Calculated properties

Calculations on an O atom (bonded to 1 In, 1 Ga and 1 Zn; 3.85 Å from the defect) at interstitial H (charge -1; as H on metal; nearest metals Zn at 1.8 Å, Zn at 2.0 Å, Ga at 2.0 Å, Ga at 2.8 Å and Zn at 3.1 Å) in amorphous InGaZnO4 (cooled at 3 K/ps) with HSE06 on r2SCAN geometries (remark: such values missed their lab check; a learned potential made the glass; usually not the lowest form at this charge) yield a NQCC C_Q for ¹⁷O of 4.41 MHz.